Computed values

anatase-type TiO2 with Ti-site co-doping by 1 In and 1 Sb per 16 formula units, lowest-energy configuration found, zero stress, space group P1 / r²SCAN+rVV10 (remark: not checked against measurements) / effective coordination number (ECoN) of Sb 6 / largest Sb displacement magnitude u_max from ideal positions 0.07 Å / mean indium–ligand distance 2.100 Å / minimum In bond distance d_min 2.056 Å / effective coordination number (ECoN) of In 5.9 / largest In displacement magnitude u_max from ideal positions 0.04 Å